Formula & Symmetry & Theory & Reflectance at a wavelength of 450 nm [%] & Reflectance at a wavelength of 550 nm [%] & Reflectance at a wavelength of 633 nm [%] & Reflectance at a wavelength of 650 nm [%] \\
\hline
ZrTi$_{4}$Ni & P4/mmm, No. 123 & r2SCAN meta-GGA & 46 & 56 & 64 & 65 \\
Mg$_{3}$RhIr$_{2}$Sn$_{3}$ & P$\bar{6}$2m, No. 189 & r2SCAN meta-GGA & 37 & 49 & 53 & 54 \\
YMgPdPt & F-43m & r2SCAN meta-GGA & 39 & 67 & 70 & 70 \\
Rh$_{3}$Zn$_{5}$ & I4/mmm, No. 139 & r2SCAN meta-GGA & 50 & 56 & 59 & 60 \\
Fr$_{5}$Pt$_{3}$N$_{3}$ & P$\bar{6}$2m, No. 189 & r²SCAN+rVV10 & 33 & 35 & 35 & 35 \\
AgPd$_{6}$Se$_{8}$ & R$\bar{3}$, No. 148 & r2SCAN meta-GGA & 52 & 55 & 54 & 54 \\
BaAu$_{2}$In & R$\bar{3}$m, No. 166 & r2SCAN meta-GGA & 38 & 51 & 62 & 63 \\
Pd$_{6}$PtCu$_{5}$ & P2/m, No. 10 & r2SCAN meta-GGA & 57 & 64 & 68 & 69 \\
Ca$_{2}$LaZn$_{2}$Ga$_{2}$ & R$\bar{3}$m, No. 166 & r2SCAN meta-GGA & 49 & 52 & 58 & 58 \\
Ta3Ge2 & P4/mbm & r2SCAN meta-GGA & 47 & 54 & 57 & 57 \\
CoPdRh2O6 & Cmmm & r²SCAN+U & 34 & 30 & 24 & 24 \\
NiPd$_{3}$Te$_{2}$ & Ibam, No. 72 & r2SCAN meta-GGA & 41 & 45 & 54 & 55 \\
Sr$_{2}$Au$_{5}$Si$_{3}$ & Ibam, No. 72 & r2SCAN meta-GGA & 56 & 61 & 62 & 62 \\
Pd$_{8}$Pt$_{2}$Ga & C2/m, No. 12 & r2SCAN meta-GGA & 64 & 69 & 73 & 73 \\
LaCo$_{2}$P$_{2}$ & P4/nmm, No. 129 & r2SCAN meta-GGA & 38 & 43 & 47 & 46 \\
Sc$_{4}$ZrPd & P4/mmm, No. 123 & r2SCAN meta-GGA & 44 & 49 & 56 & 57 \\
Ti2AgZn & P4mm & r2SCAN meta-GGA & 58 & 61 & 62 & 62 \\
Sm$_{3}$TlC & Pm$\bar{3}$m, No. 221 & r2SCAN meta-GGA & 54 & 47 & 48 & 48 \\
BaPd$_{3}$S$_{4}$ & Pm$\bar{3}$n, No. 223 & r2SCAN meta-GGA & 39 & 41 & 39 & 38 \\
La$_{2}$Mg$_{4}$RhCu & Amm2, No. 38 & r2SCAN meta-GGA & 58 & 60 & 60 & 60 \\
La$_{3}$RhIn$_{2}$Al$_{3}$ & P$\bar{6}$2m, No. 189 & r2SCAN meta-GGA & 50 & 52 & 52 & 51 \\
CaScPdPt & F$\bar{4}$3m, No. 216 & r2SCAN meta-GGA & 50 & 55 & 60 & 61 \\
ScCo$_{3}$B$_{2}$ & P6/mmm, No. 191 & r2SCAN meta-GGA & 46 & 51 & 56 & 57 \\
V2CrRu3 & Cmmm & r2SCAN meta-GGA & 62 & 62 & 61 & 60 \\
NbNiGa & P$\bar{6}$m2, No. 187 & r2SCAN meta-GGA & 54 & 56 & 55 & 55 \\
ZrNbCo & Fmmm, No. 69 & r2SCAN meta-GGA & 57 & 59 & 63 & 63 \\
TiRuRhIr & Pmmm, No. 47 & r2SCAN meta-GGA & 68 & 64 & 61 & 61 \\
BaPd$_{2}$Si & Pmmn, No. 59 & r2SCAN meta-GGA & 36 & 52 & 57 & 58 \\
SrLaFe$_{2}$O$_{6}$ & R32, No. 155 & r²SCAN+U & 21 & 16 & 14 & 13 \\
Pt4Cu3Zn & I4/mmm & r2SCAN meta-GGA & 53 & 55 & 64 & 65 \\
LaIrP & I4$_{1}$md, No. 109 & r2SCAN meta-GGA & 44 & 47 & 46 & 45 \\
Ce & Cmcm, No. 63 & r2SCAN meta-GGA & 66 & 69 & 69 & 69 \\